{"compound": "(Y, Mo) co-doped monoclinic ZrO2 (P21/c) with 6.25% Y and 3.12% Mo on the cation sites", "system": "unstressed, disorder represented by a single Zr29Y2MoO64 quasirandom cell", "method": "r2SCAN+rVV10", "average Bader charge of Y [e]": 2.24, "average Bader charge of Zr [e]": 2.68, "average Bader charge of Mo [e]": 2.84, "average Bader charge of O [e]": -1.33}
{"compound": "antipolar o-Hf0.5Zr0.5O2 (Pbca) with 6.25% of cation sites occupied by Y and 6.25% by Ta", "system": "epitaxially strained to the (001) plane of the polar phase at -2% biaxial strain, in its own lowest-energy orientation, single Hf14Zr14Y2Ta2O64 SQS", "method": "r2SCAN+rVV10", "average Bader charge of Y [e]": 2.25, "average Bader charge of Hf [e]": 2.73, "average Bader charge of Zr [e]": 2.69, "average Bader charge of Ta [e]": 3.04, "average Bader charge of O [e]": -1.35}